Computed values

* a-Si2N2O with mixed termination (1.7 NH2 + 3.4 OH + 3.4 NH per nm²), (tert-butyl)phosphine adsorbed, 1.18 nm² surface unit cell, gas-phase pressure of 10 Pa: transition-state theory on r2SCAN+rVV10 (remark: not checked against measurements; one patch of a glass that a learned potential made; the slab has a lower form) log10 of the equilibrium fractional coverage by the intact molecule at 250 °C, ignoring reactions -7.6
* aminated monoclinic HfO2(001), with 3.8 bridging NH2 and 3.8 bridging OH per nm², (dimethylamino)trimethylsilane adsorbed, 1.06 nm² cell, gas at 10 Pa: transition-state theory on rev-vdW-DF2//r2SCAN+rVV10 (remark: not checked against measurements; the slab has a lower form) log10 of the equilibrium fractional coverage by the intact molecule at 250 °C, ignoring reactions -8.4
* bare (110) face of tungsten, tetrakis(dimethylamido)hafnium adsorbed on a full inhibitor layer of aniline (bound by aniline → C6H6N* + ½ H2; 2.0 per nm²), 1.48 nm² surface unit cell, gas-phase pressure of 10 Pa: transition-state theory on r2SCAN+rVV10 (remark: not checked against measurements; its electronic state is in doubt; with estimated vibrations) log10 of the equilibrium fractional coverage by the intact molecule at 250 °C, ignoring reactions -6.3
* amorphous Al2O3 with 7.2 OH per nm², HfCl4 adsorbed on a full inhibitor layer of butylphosphonic acid (bound by BuPO3H2 + OH* → PC4H10O3* + H2O; 5.4 per nm²), 1.11 nm² cell, gas at 10 Pa: transition-state theory on optB88-vdW//r2SCAN+rVV10 (remark: not checked against measurements; one patch of a glass that a learned potential made; the reference layer relaxed to a lower form; the slab has a lower form; with estimated vibrations) log10 of the equilibrium fractional coverage by the intact molecule at 250 °C, ignoring reactions -8.1
* a-Ta2O5 with an OH site density of 4.7 sites/nm², butanethiol adsorbed, 1.27 nm² surface unit cell, gas-phase pressure of 10 Pa: transition-state theory on optB88-vdW//r2SCAN+rVV10 (remark: not checked against measurements; one patch of a glass that a learned potential made; the slab has a lower form) log10 of the equilibrium fractional coverage by the intact molecule at 250 °C, ignoring reactions -1.4
* bare C54-TiSi2(001), HfCl4 adsorbed on a full inhibitor layer of pyridine (bound by pyridine → C5H4N* + H*; 3.8 per nm²), less one molecule per cell,, 1.57 nm² cell, gas at 10 Pa: transition-state theory on rev-vdW-DF2//r2SCAN+rVV10 (remark: not checked against measurements; the slab has a lower form; with estimated vibrations) log10 of the equilibrium fractional coverage by the intact molecule at 250 °C, ignoring reactions -6.5
* bare Mo(110), bis(ethylcyclopentadienyl)ruthenium adsorbed on a full inhibitor layer of pyridine (bound by pyridine → C5H4N* + ½ H2; 4.6 per nm²), 1.54 nm² cell, gas at 10 Pa: transition-state theory on optB88-vdW//r2SCAN+rVV10 (remark: not checked against measurements; with estimated vibrations) log10 of the equilibrium fractional coverage by the intact molecule at 250 °C, ignoring reactions -6.2
* amorphous SiO2 with 4.1 OH per nm², (1,3-cyclohexadiene)(p-cymene)ruthenium adsorbed on a full inhibitor layer of (dimethylamino)trimethylsilane (bound by SiMe3(NMe2) + H* → SiC3H9* + C2H7N; 2.8 per nm²), less one molecule per cell,, 1.45 nm² cell, gas at 10 Pa: transition-state theory on HSE06-D3(BJ)//r2SCAN+rVV10 (remark: not checked against measurements; one patch of a glass that a learned potential made; the slab has a lower form; with estimated vibrations) log10 of the equilibrium fractional coverage by the intact molecule at 250 °C, ignoring reactions -6.7
* amorphous MoO3 with 4.1 OH/nm² (model of the native oxide on Mo), tricarbonyl(2,3-dimethylbutadiene)ruthenium adsorbed, 1.46 nm² surface unit cell, gas-phase pressure of 10 Pa: transition-state theory on HSE06-D3(BJ)//r2SCAN+rVV10 (remark: not checked against measurements; an electron probably moves on adsorption; one patch of a glass that a learned potential made) log10 of the equilibrium fractional coverage by the intact molecule at 250 °C, ignoring reactions -7.3
* bare (0001) face of ruthenium, tricarbonyl(1,3-cyclohexadiene)ruthenium adsorbed on a full inhibitor layer of ethanol (bound by EtOH → C2H5O* + ½ H2; 5.7 per nm²), less one molecule per cell,, 1.57 nm² surface unit cell, gas-phase pressure of 10 Pa: transition-state theory on optB88-vdW//r2SCAN+rVV10 (remark: not checked against measurements; it binds more strongly between the inhibitors; with estimated vibrations) log10 of the equilibrium fractional coverage by the intact molecule at 250 °C, ignoring reactions -6.5
* amorphous Si3N4 with 4.3 NH2 and 4.3 NH per nm², HCOOH adsorbed, 1.16 nm² cell, gas at 10 Pa: transition-state theory on ωB97M-V//r2SCAN+rVV10 (remark: not checked against measurements; one patch of a glass that a learned potential made; the slab has a lower form) log10 of the equilibrium fractional coverage by the intact molecule at 250 °C, ignoring reactions -4.9
* Cu2O(100) slab with 5.6 bridge-bonded OH per nm² (native Cu oxide model), TiCl4 adsorbed, 1.43 nm² surface unit cell, gas-phase pressure of 10 Pa: transition-state theory on optB88-vdW//r2SCAN+rVV10 (remark: not checked against measurements; includes a rearrangement of the surface) log10 of the equilibrium fractional coverage by the intact molecule at 250 °C, ignoring reactions -2.7
* amorphous WO3 with 4.1 OH per nm² (a model of tungsten's native oxide), carrying the product of O-H* + MoO2Cl2 → O-MoO2Cl* + HCl, H2 adsorbed, 1.46 nm² surface unit cell, gas-phase pressure of 10 Pa: transition-state theory on r2SCAN+rVV10 (remark: not checked against measurements; one patch of a glass that a learned potential made; the precursor's own reaction is doubtful) log10 of the equilibrium fractional coverage by the intact molecule at 250 °C, ignoring reactions -7.2
* bare Si0.5Ge0.5(100), with buckled dimers (p(2×2)), SiHCl3 adsorbed, 1.22 nm² cell, gas at 10 Pa: transition-state theory on HSE06-D3(BJ)//r2SCAN+rVV10 (remark: not checked against measurements; one random arrangement of the alloy) log10 of the equilibrium fractional coverage by the intact molecule at 250 °C, ignoring reactions -6.2
* bare Cu(111), AlCl3 adsorbed on a full inhibitor layer of butanethiol (bound by BuSH → C4H9S* + ½ H2; 6.1 per nm²), less one molecule per cell,, 1.48 nm² cell, gas at 10 Pa: transition-state theory on optB88-vdW//r2SCAN+rVV10 (remark: not checked against measurements; the adsorbed precursor has a lower state, perhaps behind a barrier; with estimated vibrations) log10 of the equilibrium fractional coverage by the intact molecule at 250 °C, ignoring reactions -6.6
* clean (100) surface of TiN, Mo(C6H6)2 adsorbed on a full inhibitor layer of acetylacetone (enol) (bound by Hacac → C5H7O2* + ½ H2; 3.4 per nm²), less one molecule per cell,, 1.78 nm² surface unit cell, gas-phase pressure of 10 Pa: transition-state theory on r2SCAN+rVV10 (remark: not checked against measurements; a structure isn't fully relaxed; its electronic state is in doubt; with estimated vibrations) log10 of the equilibrium fractional coverage by the intact molecule at 250 °C, ignoring reactions -8.3
* bare Co(0001), WCl5 adsorbed, 0.84 nm² cell, gas at 10 Pa: transition-state theory on r2SCAN+rVV10 (remark: its electronic state is in doubt) log10 of the equilibrium fractional coverage by the intact molecule at 250 °C, ignoring reactions 0.0
* (2×1)-reconstructed Si(100) with each dimer capped by one OH and one H (OH groups all on the same side of the row), butanethiol adsorbed, 1.18 nm² surface unit cell, gas-phase pressure of 10 Pa: transition-state theory on r2SCAN+rVV10 (remark: not checked against measurements) log10 of the equilibrium fractional coverage by the intact molecule at 250 °C, ignoring reactions -8.2
* native oxide of Co metal (wurtzite CoO(0001) model, 5.7 bridging OH groups per nm²), HfCl4 adsorbed on a full inhibitor layer of aniline (bound by aniline + OH* → C6H6N* + H2O; 3.6 per nm²), less one molecule per cell,, 1.40 nm² surface unit cell, gas-phase pressure of 10 Pa: transition-state theory on rev-vdW-DF2//r2SCAN+rVV10 (remark: not checked against measurements; this method nearly closes the oxide's gap; with estimated vibrations) log10 of the equilibrium fractional coverage by the intact molecule at 250 °C, ignoring reactions 0.0